Ti substituting for Al at the (211) twin boundary in θ-CuAl2, 1.36 solute atoms per nm² by DFT-PBEsol (remark: not checked against measurements; may include another fault beside the boundary) → minimum E_seg with respect to an equivalent bulk CuAl2 site (negative if bound) -0.57 eV
monoclinic ZrO2 (space group P21/c), Ag on Zr's site, in the growth that favours it most, with chemical potentials relative to the elements of 0 eV for Ag and -9.04 eV for Zr by r2SCAN with HSE06 band edges (remark: not checked against measurements) → formation energy at the VBM for charge state +1 3.20 eV, formation energy at the VBM for charge state 0 4.18 eV, formation energy at the VBM for charge state -1 5.28 eV, formation energy at the VBM for charge state -2 7.54 eV, formation energy at the VBM for charge state -3 10.49 eV, midgap formation energy 2.34 eV
H-capped Si(110) with H bonded 1:1 to the top-layer Si atoms, Cl atom (in Cl3Hf; bonded to Hf; one of 3 alike) of the adsorbed product of the step Si-H* + HfCl4 → Si-HfCl3* + HCl, θ = 0.80 nm⁻² by r2SCAN ΔSCF on r2SCAN+rVV10 geometries (remark: its lab check passed, but had no case like this; the product may have lower forms) → binding energy Eb of the chlorine 2p3/2 level with respect to the vacuum level of the surface without adsorbates (calibrated to one measured line) 204.39 eV
Si2H6(a) + Cl(a) → SiH3SiH2(a) + HCl(a) on Mo3Si(110) (Si-terminated) by harmonic transition-state theory on RPBE//rev-vdW-DF2 (remark: an adsorbate has partly split) → log10(kf/s⁻¹) at 200 °C, per site at unit coverages 7.7, log10(kf/s⁻¹) at 300 °C, per site at unit coverages 8.6, log10(kf/s⁻¹) at 400 °C, per site at unit coverages 9.2, log10 of the backward rate constant in site⁻¹ s⁻¹ at 300 °C and unit coverages 11.2
4H-SiC, P-for-C substitution paired with a missing Si atom, Si on h and C on k, m = 0 μB at charge -1, m = 1 μB at charge -2, q = -2 in a metastable configuration by r2SCAN + one-dimensional multiphonon theory with HSE06 coupling (remark: the same atoms are lower as another defect; such values missed their lab check badly, and real capture can be far faster) → direct multiphonon electron capture cross-section at 300 K, charge state -1 6e-17 cm²
zinc-blende BP, Na-for-B substitution by DFT-r2SCAN → Bader charge of the Na atom in charge state +2 0.78 e, Bader charge of the Na atom in charge state +1 0.78 e, Bader charge of the Na atom in charge state 0 0.78 e, Bader charge of the Na atom in charge state -1 0.78 e, Bader charge of the Na atom in charge state -2 0.77 e
amorphous In-Ga-Zn-O (In:Ga:Zn = 5:1:3), O atom (bonded to 3 In; 2.69 Å from the defect) at an O vacancy (charge 0; the missing O was bonded to 4 In; nearest metals In at 1.8 Å, In at 2.2 Å, In at 2.3 Å, In at 2.5 Å and In at 3.7 Å) by DFT-r2SCAN (remark: not checked against measurements; a learned potential made the glass; with the core hole its sign may differ) → initial-state O 1s core-level shift (CLS) from the mean O binding energy in the defect-free film -0.28 eV, initial-state contribution to the O 1s binding energy shift, referenced to the same atom with no defect present 0.30 eV
RuAl(001)/KNbO3(001)/RuAl(001) capacitor (P4mm film, Ru-terminated electrodes) under short-circuit boundary conditions, 17 cation planes thick, ending in NbO2, CsCl-type RuAl strained to fit the film, abrupt single-domain model, at the interface that the polarization points toward by r2SCAN+rVV10 (remark: not checked against measurements; the electrode is strained by up to 5.8%) → 2D density of O(film)···Ru(electrode) close contacts 12.7 per nm², minimum d(O–Ru) across the interface (film O, electrode Ru) 2.08 Å, average O(film)–Ru(electrode) bond length 2.08 Å, 2D density of Nb(film)···Ru(electrode) close contacts 25.4 per nm², minimum d(Nb–Ru) across the interface (film Nb, electrode Ru) 2.78 Å, average Nb(film)–Ru(electrode) bond length 2.78 Å
the aqueous cleavage of the Si-O bond of Si(OSiH3)2(OH)-OSiH3 (a cluster model of SiO2) by water (helped by HF), 3 further explicit waters, etchant at 1 mol/L, an alternative to the lowest path found, associative path by r2SCAN-D4/SMD//B3LYP-D4 (remark: this method missed its lab check) → Gibbs energy of activation at 25 °C taken as the largest increase from the reactants or any preceding minimum 76.7 kJ/mol
a C dangling bond (backed by three Si) with added H near the interface of SiO2 on the polar faces of 4H-SiC, 0.9 Å into the 4H-SiC from interface 2, the C face, (000-1), of 4H-SiC against SiO2 by DFT-r2SCAN (remark: one site in one model; this method missed its lab check) → C-H bond length, charge state 0 1.093 Å, C-H stretch harmonic vibrational frequency in the 0 charge state 3069 cm⁻¹, anharmonic C-H stretch wavenumber, charge state 0 2952 cm⁻¹, harmonic C–²H stretching frequency, charge state 0 2253 cm⁻¹, anharmonic C–D stretching-mode wavenumber (q = 0) 2190 cm⁻¹
Ge in place of one Ta atom 3.3 Å below the N-terminated ε-TaN(10-11) surface by rev-vdW-DF2 (remark: this method missed its lab check on pure metals) → formation energy of substitutional Ge on the Ta site (referenced to the elemental solids) 3.98 eV
C49 HfSi2 (space group Cmcm) by r2SCAN+SOC (remark: not checked against measurements) → Fermi surface area (both spin channels included) 13.6 Å⁻², average carrier speed at the Fermi level 6.91 ×10⁵ m/s, density of states at the Fermi level 0.218 states/(eV atom)